Simulation summary

formula & symmetry & system & method & remark & result & experiment \\
\hline
Sc₂GaAlAs₄ & No. 38 & - & DFT-r2SCAN & - & density 3.932 g/cm³; mean distance to the nearest neighbour 2.520 Å; lattice constant a 4.110 Å; lattice constant b 8.219 Å; lattice constant c 12.16 Å; mean distance from Sc to its 4 nearest neighbours 2.629 Å & - \\
BeZnTe₂ & No. 8 & - & MACE-MPA-0 (machine-learned potential) & - & shear modulus (Hill average) 27.33 GPa; Young's modulus (Hill average) 70.66 GPa; Poisson's ratio (Hill average) 0.293; longitudinal speed of sound in a polycrystal 4.229 km/s; transverse speed of sound in a polycrystal 2.290 km/s; elastic Debye temperature 256.0 K & - \\
Pt3S2Se4 & - & sheet & HSEsol & - & ionization potential 6.3 eV & - \\
La4Ni3O8 & I4/mmm & Pt substituting for Ni (site 1 of 2), 1 in 6 & DFT-HSE06 & - & net spin moment of the cell 4 μB; largest spin moment on one atom 0.981 μB & - \\
V₄NiGaC₂ & No. 187 & Sn_Ga center, 1/4 substitution & TM & - & density of states within about 0.4 eV of the Fermi level 0.633 states/eV per atom & - \\
Mo2SSe3 & Pmm2 & Fe substituting for Mo (site 3 of 4), 1 in 8 & DFT-HSE06 & doubtful: it includes the strain energy of another functional's geometry & substitution energy 3.2 eV & - \\
Y₁₂Ni₆Sn & No. 204 & Pt_Ni center, 1/12 substitution & r²SCAN-L & - & density of states within about 0.4 eV of the Fermi level 0.836 states/eV per atom & - \\
In₄Se₃S₂ & No. 12 & Zn_In center (next to 3 S and 3 Se), 1/12 substitution & HSEsol & - & density of states within about 0.4 eV of the Fermi level 0.179 states/eV per atom & - \\
SrMg₂Rh (001) & No. 63 & d_slab = 12.0 Å & DFT-HSE06 & doubtful: it includes the strain energy of another functional's geometry & surface energy 0.7 J/m² & - \\
LiTiSi2O6 & C2/c & (001) surface, 5.0 Å film & DFT-HSE06 & - & ionization potential 6.4 eV & - \\
InGa4Bi & - & (11-20) film, about 7 Å thick, with Sn for the outermost Ga & DFT-PBEsol & - & mean distance to the nearest neighbour 2.909 Å; height between the outermost atoms 5.759 Å; distance from a replaced site to the nearest atom of the rest of the film 2.843 Å & - \\
LaYTa₂O₈ & No. 5 & - & DFT-HSE06 & - & mean electron effective mass 1.20 electron masses & - \\
BaMoO₄ (001) & No. 11 & d_slab = 7.5 Å & HISS+SOC & - & computed band gap 6.7 eV & bulk BaMoO4 (scheelite, I41/a): optical gap 4.3 eV (powder, solid-state synthesis at 900 C, crystallite size 154 nm, UV-Vis absorption) \\
Ta₄Pd (010) & No. 69 & d_slab = 4.5 Å & DFT-HSE06 & - & computed band gap 0.0 eV & - \\
SrHfPt (100) & No. 129 & d_slab = 11.7 Å & MS0 & doubtful: it includes the strain energy of another functional's geometry & surface energy 1.2 J/m² & - \\
VNi₁₂Sb₃ & No. 123 & - & MACE-MPA-0 (machine-learned potential) & - & bulk modulus 169 GPa & - \\
BaOsTeO₆ & No. 149 & - & DFT-r2SCAN & - & computed widest gap near the Fermi level 0.531 eV; computed gap between filled and empty levels 0.292 eV & - \\
Rb2SnI6 & P21/c & - & DFT-r2SCAN & doubtful & hole mass (harmonic mean over directions) 1.731 m_e & - \\
SrCaZn2Si2 & P-3m1 & - & DFT-PBEsol & - & elastic constant C33 63.81 GPa; elastic constant C44 41.05 GPa; Poisson's ratio (Hill average) 0.193; longitudinal speed of sound in a polycrystal 5.366 km/s; transverse speed of sound in a polycrystal 3.309 km/s; elastic Debye temperature 389.7 K & - \\
UPd2Ge2 & I4/mmm & (100) surface, 8.2 Å film & DFT (LDA) & not the ground state; doubtful: the result may have an error that comes from the set-up or the analysis & largest spin moment on one atom 2.372 μB & - \\
rock-salt ZrC & - & Ga_Zr center, 1/16 substitution & DFT-r2SCAN & - & density of states within about 0.4 eV of the Fermi level 0.218 states/eV per atom & - \\
MgBeCd₂Te₄ & No. 8 & neutral V_Cd center (site 2 of 2), supercell size: 48 atoms & DFT-HSE06 & - & computed widest gap near the Fermi level 2.059 eV & - \\
La₂Cu₄AlSn₃ & No. 115 & neutral V_Cu center (site 2 of 3), 30-atom simulation cell, with respect to the elemental phases & MACE-MPA-0 (machine-learned potential) & - & formation energy 0.6 eV & - \\
Sr₄In₃AuN₄ & No. 107 & - & DFT-r2SCAN & - & density of states within about 0.4 eV of the Fermi level 0.336 states/eV per atom; energy of mixing from SrInN and SrAuN in the P4/nmm structure -23.32 meV/atom & - \\